Simulation summary

harmonic transition-state theory on optB88-vdW//rev-vdW-DF2 run on the reaction Hf(N(CH3)2)* → Hf* + N(CH3)2* on Si-terminated HfSi(210) (axes b < c < a) (remark: the same calculation in rev-vdW-DF2 missed its lab check on barriers) finished: 200 °C forward rate constant, log10(k/s⁻¹) = -2.1, 300 °C forward rate constant, log10(k/s⁻¹) = 0.6, 400 °C forward rate constant, log10(k/s⁻¹) = 2.5, log10 of the reverse rate coefficient in s⁻¹ per surface site at 300 °C, for unit coverages of the reacting species = 8.3
harmonic transition-state theory on rev-vdW-DF2 run on reaction TiI4* + Si* → TiI3* + SiI* on Si/Ti-terminated C54-TiSi2(131) (axes a < b < c) (remark: this method missed its lab check on barriers; close to its periodic image, so may depend on the cell's size) finished: log10 of the forward rate constant in s⁻¹ at 200 °C, per site at unit coverages = 0.2, log10 of the forward rate constant in s⁻¹ at 300 °C, per site at unit coverages = 2.3, log10 of the forward rate constant in s⁻¹ at 400 °C, per site at unit coverages = 3.8
harmonic transition-state theory on r2SCAN+rVV10//rev-vdW-DF2 run on elementary step PtCl* + H* → HCl* + Pt* on PtSi(011) with Si termination (axis order b < a < c) (remark: the same calculation in rev-vdW-DF2 missed its lab check on barriers; only an estimate, as no saddle converged) finished: log10 of the forward rate constant in s⁻¹ at 200 °C, per site at unit coverages = -7.8, log10 of the forward rate constant in s⁻¹ at 300 °C, per site at unit coverages = -4.0, log10 of the forward rate constant in s⁻¹ at 400 °C, per site at unit coverages = -1.4, log10 of the reverse rate coefficient in s⁻¹ per surface site at 300 °C, for unit coverages of the reacting species = 11.4
harmonic transition-state theory on r2SCAN+rVV10//rev-vdW-DF2 run on ring opening of adsorbed cyclo[CCH(O)CH₂CH₂CCHCHCH] to CCHCHCHCCH₂CH₂CHO* on Rh(111) (remark: the same calculation in rev-vdW-DF2 missed its lab check on barriers; the slab's lower magnetic state isn't used) finished: 200 °C forward rate constant, log10(k/s⁻¹) = 5.8, 300 °C forward rate constant, log10(k/s⁻¹) = 7.2, 400 °C forward rate constant, log10(k/s⁻¹) = 8.2, decadic logarithm of the backward rate coefficient in s⁻¹ at 300 °C = 5.0
harmonic transition-state theory on r2SCAN+rVV10//rev-vdW-DF2 run on Al/Ir-terminated IrAl(110): AlH(N(CH₃)₂)* -> AlH* + N(CH₃)₂* (remark: the same calculation in rev-vdW-DF2 missed its lab check on barriers; a bond is so stretched that an adsorbate may be little more than its pieces; the barrier may be far too high, as the path may not begin at the reactant's lowest pose) finished: 200 °C forward rate constant, log10(k/s⁻¹) = -2.2, 300 °C forward rate constant, log10(k/s⁻¹) = 0.1, 400 °C forward rate constant, log10(k/s⁻¹) = 1.8
harmonic transition-state theory on r2SCAN+rVV10//rev-vdW-DF2 run on reaction acac* → CH3C(CH)O* + CH3CO* on Ir(211), acac: acetylacetonate (remark: the same calculation in rev-vdW-DF2 missed its lab check on barriers) finished: 200 °C forward rate constant, log10(k/s⁻¹) = 6.2, 300 °C forward rate constant, log10(k/s⁻¹) = 7.4, 400 °C forward rate constant, log10(k/s⁻¹) = 8.3, log10 of the reverse rate coefficient in s⁻¹ per surface site at 300 °C, for unit coverages of the reacting species = 0.7
harmonic transition-state theory on optB88-vdW//rev-vdW-DF2 run on Ru(acac)2* → Ru(acac)* + acac* on Ru(101̄5), acac: acetylacetonate (remark: the same calculation in rev-vdW-DF2 missed its lab check on barriers; the barrier may be too low, as DFT didn't follow the whole path) finished: 200 °C forward rate constant, log10(k/s⁻¹) = 9.4, 300 °C forward rate constant, log10(k/s⁻¹) = 10.0, 400 °C forward rate constant, log10(k/s⁻¹) = 10.3, log10 of the reverse rate coefficient in s⁻¹ per surface site at 300 °C, for unit coverages of the reacting species = 5.0
harmonic transition-state theory on r2SCAN+rVV10//rev-vdW-DF2 run on MoO₂(a) → MoO(a) + O(a) on the Si-terminated (112) face of the tetragonal polymorph of MoSi₂ (remark: the same calculation in rev-vdW-DF2 missed its lab check on barriers; a much lower path may exist) finished: 200 °C forward rate constant, log10(k/s⁻¹) = -1.7, 300 °C forward rate constant, log10(k/s⁻¹) = 0.8, 400 °C forward rate constant, log10(k/s⁻¹) = 2.6, log10 of the reverse rate coefficient in s⁻¹ per surface site at 300 °C, for unit coverages of the reacting species = 4.8